Calculated properties

According to B3LYP-D4/C-PCM, transition state 3 along the aqueous-phase H2O2 oxidation pathway of the Ga-P bond in cluster Ga(OH)2(H2O)-PH2, representing GaP (2 further explicit waters, etchant at 1 mol/L, multistep oxidation; at this point: P-O forms, Ga-P breaks, O-O breaks and H transfer) has a length of the Ga–P bond to the leaving group of 2.911 Å and an imaginary frequency magnitude of 568 cm⁻¹.
According to B3LYP-D4/C-PCM, the TS1 structure for attack of H3PO4 on Ga(OH)2(H2O)-PH2 (a molecular model of GaP) leading to Ga–P cleavage in water (1 further explicit water, etchant at 1 mol/L, a path on which the metal first binds the new group; at this point: Ga-O forms) has a length of the Ga–P bond to the leaving group of 2.315 Å, an imaginary frequency magnitude of 97 cm⁻¹, an interatomic distance r(Ga-O) for the developing bond of 2.579 Å and an entering group–reaction centre–leaving group angle of 86 degrees.
At the ωB97X-D3(BJ) level, the gas-phase proton-transfer reaction GaF3 + PH3 → Ga(PH2)F2 + HF shows an interatomic distance R(Ga-P) of the newly created bond in the first product of 2.27 Å, a Mayer bond order of the new Ga-P bond in the first product of 1.12, a charge on Ga in the first product from Hirshfeld population analysis of 0.60 e, an interatomic distance R(H-F) of the newly created bond in the second product of 0.93 Å and a Mayer's bond order for the new hydrogen-fluorine bond in the second-listed product of 0.97.